Simulation summary

Compound, Symmetry, Case, Theory, Result, experiment
monoclinic RhI2Cl, C2/m, -, r2SCAN+rVV10, ρ_calc 5.50 g/cm^3; energy above the convex hull of competing phases 13 meV/atom; atomisation energy per atom 3.05 eV atom⁻¹, -
tetragonal barium neodymium niobate, I4/m, NM calculation, GGA-PBE, E_form -3.00 eV atom⁻¹, -
trigonal HoCdIO6, P-31c, -, GGA-PBE, V/N 13.6 A^3/atom, -
monoclinic KLi(OH)2·H2O, Cc, -, r2SCAN+rVV10, ρ_calc 2.01 g/cm^3; energy above the convex hull of competing phases 42 meV/atom; atomisation energy per atom 3.67 eV atom⁻¹, -
Ba11Gd4O17, R-3m, -, r2SCAN meta-GGA, ρ_calc 6.63 g/cm^3; energy above the convex hull of competing phases 36 meV/atom; atomisation energy per atom 5.75 eV atom⁻¹, -
monoclinic NaLuO2, C2/m, -, r2SCAN meta-GGA, V/N 12.8 A^3/atom, -
trigonal magnesium sulfate, P3121, -, GGA-PBE, E_form -1.91 eV atom⁻¹, "MgSO4 (orthorhombic): formation enthalpy -1278.2 kJ/mol, or -2.2079 eV/atom (298 K)"
monoclinic Al(OH)F2, C2/c, -, r2SCAN meta-GGA, magnetic moment per atom 0.00 μ_B/atom, -